Computed values

Cr-Mn-Fe compound CrMn5Fe2 (space group No. 139), neutral antisite Fe on the Mn sublattice (next to 4 Fe and 8 Mn), 32-atom host supercell; r²SCAN+rVV10 (remark: doubtful: the cell may not be fully relaxed); density of states N(E) averaged over approximately E_F ± 0.4 eV 0.952 states/eV per atom
Mo-Co-Al compound MoCo2Al (space group No. 225), (110) facet, film thickness 4.1 Å; DFT (r2SCAN); E_surf 2.48 J/m2
Ta-Mo compound Ta2Mo13 (space group No. 2), neutral antisite Ta on the Mo sublattice (site 1 of 7), 30-atom host supercell; GAM; density of states N(E) averaged over approximately E_F ± 0.4 eV 0.506 states/eV per atom
TaWSSe3 (space group P-3m1), neutral S vacancy, 36-atom cell, from the pure elements; rVV10; formation energy E_f 3.74 eV
chalcopyrite ZnSnP2 (space group I-42d), Ta substituting for Zn, 1 in 8; hybrid DFT (HSE06); calculated largest energy gap near the Fermi level 0.441 eV; calculated E_LUMO − E_HOMO 0.000 eV; vs experiment: undoped ZnSnP2 (I-42d): band gap 1.66 eV
GeSi4C4Sn (space group No. 8), Al substitutional on Ge, 1/5 substitution; DFT (PBEsol); density of states N(E) averaged over approximately E_F ± 0.4 eV 0.096 states/eV per atom
Ru-Ni-Pt compound RuNi2Pt3 (space group No. 38); SevenNet-0 (machine-learned potential); G_H 53.00 GPa; Young's modulus (Voigt–Reuss–Hill average) 147.6 GPa; highest zone-center phonon frequency of the computed cell 211.0 cm^-1; energy relative to the composition-weighted average of RuNi5 and RuPt5 in their Amm2 forms -19.87 meV atom⁻¹; Poisson's ratio (Voigt–Reuss–Hill average) 0.392; isotropic aggregate V_P 4.325 km s⁻¹
ZrTiI4, neutral Ti-on-Zr antisite in a sheet, 36-atom cell; r²SCAN+D3(BJ)-ATM; conduction band minimum below the vacuum level 4.02 eV